Simulation summary

We ran r2SCAN+rVV10 on a neutral Cd monovacancy (V_Cd) (site 2 of 2) in orthorhombic Cd2ZnS3 (space group Pmn21) (supercell of 24 atoms) (remark: doubtful: the moment doesn't fit the electron count, so bands are partly filled on this k-mesh) and found that its calculated max. energy gap near E_F is 1.574 eV and its calculated occupied-unoccupied gap is 0.000 eV.
When O-site P (P_O) (3-fold site) in monoclinic gadolinium orthoniobate (GdNbO4) (space group C2/c) (site fraction 1/16) is calculated with GGA-PBEsol (remark: doubtful: the run may have ended in a false, metastable or unconverged electronic or spin state), the total magnetization of the cell is 29 μ_B.
When CaZr5N6 (space group C2/m) is calculated with HSE, the calculated band gap is 0.0 eV.
We ran EAM (force field) on tetragonal Co3Pd (space group I4/mmm) and found that its bulk elastic modulus is 175 GPa.